Calculated properties

r²SCAN+rVV10 predicts that rhombohedral Sb (space group R-3m) has a mean linear thermal expansion coefficient at room temperature within the full quasi-harmonic approximation (r2SCAN) of 13.4 ppm/°C and an absolute ratio of negative- to positive-Grüneisen mode contributions to thermal expansion at room temperature, calculated with vdW-corrected r²SCAN of 3 %. In the lab, it shows a linear thermal expansion coefficient of 10.88 10⁻⁶/K (rhombohedral). r²SCAN with independent particles and HSE06's gap, at 1310 nm predicts that CuInSeS (space group #24) (gap: HSE06, wavelength: 1310, thickness: 500) has a sub-direct-gap refractive index n(1310 nm) of 2.98 and a refractive-index anisotropy Δn at 1310 nm (when below the direct energy gap) of 0.058.